Calculated properties

formula, space group, case, method, result
LiS8, P-1, at 4.5 GPa, HSE06+D3(BJ), volume 17 A^3/atom
triclinic PbTiSe3, No. 2, -, PET-MAD-S 1.6 (machine-learned potential), volume 26 A^3/atom
orthorhombic Ta2HfSi6, No. 21, -, r²SCAN, density of states N(E) averaged over approximately EF ± 0.2 eV 0.199 states/eV per atom
tetragonal TiNbVBi, No. 139, "(100) biaxial strain, ε = -1%", r2SCAN+SOC, density of states N(E) averaged over approximately EF ± 0.2 eV 0.718 states/eV per atom